{"formula": "MgCu4S3Te2", "sg": "R3m, rhombohedral", "xc": "r2SCAN meta-GGA", "remark": "without LO-TO splitting", "highest zone-center phonon [cm⁻¹]": 327}
{"formula": "Al6P3As2Sb", "sg": "P3m1, trigonal", "xc": "r2SCAN meta-GGA", "lowest optical phonon at the zone centre (negative if imaginary) [cm⁻¹]": 45.31, "mean lattice thermal conductivity at 300 K [W/(m K)]": 33.84, "lattice thermal conductivity across the c axis at 300 K [W/(m K)]": 43.30, "mean lattice thermal conductivity at 300 K with a single isotope of each element [W/(m K)]": 34.05}